Simulation summary

Formula	Space group	System	Functional	Cell volume per atom [Å³/atom]
Ti2TaAu2N2	No. 194	-	r2SCAN meta-GGA	13
Co8(TeO4)(SO4)7	No. 6	-	r2SCAN+U	11
BeGa2O4	No. 62	-	HSE06 hybrid DFT	9
Os9Cu7Zn2H2	No. 156	non-spin-polarized	r2SCAN meta-GGA	13
CaAg2SiSe4	No. 23	-	r2SCAN+rVV10	24
Ba3Sr2Sc4NbO13	No. 123	-	r2SCAN meta-GGA	15
B25C6N25	P1	-	HSE06 hybrid DFT	11
ordered Na0.4Li1.6O	No. 139	-	r2SCAN meta-GGA	9